DFT results

* orthorhombic CoZrH3 (010) (Cmcm), t_film = 10.3 Å: DFT (PBEsol) density of states within about 0.2 eV of the Fermi level 0.538 states/eV per atom
* wurtzite GaN (10-10), t_film = 8.3 Å: PBEsol+D3 surface energy 2.1 J/m2
* orthorhombic SnGe5 (010) (Imm2), hydrogen-terminated film, 12.4 Å thick: DFT (PBEsol) distance between the film's outermost nuclei other than H 10.38 Å, shortest distance between two atoms other than H 2.445 Å
* tetragonal Al3PAs2 (100) (I-4m2), t_film = 4.0 Å: PET-OMAD-S (machine-learned potential) surface energy 0.7 J/m2